First-principles data

Within r2SCAN on r2SCAN+rVV10 geometries, a C atom (bonded to 3 H and N; C-N 1.44 Å; one of 6 alike) of intact adsorbed Zr(NMe2)4 on Si(100)-(2×1), with one F on each dimer atom (coverage 0.85 per nm²) (remark: at best metastable, as a reacted form is lower) is found to have a Bader atomic charge q(C) in the electronic ground state of 0.37 e, a Bader charge of C with the core hole (hole charge included) of -0.73 e, an increase in the adsorbate's Bader electron population with the core hole (an overestimate of the charge transfer) of 0.10 and a range (max − min) of C 1s shifts over like atoms in the initial-state approximation of 0.46 eV.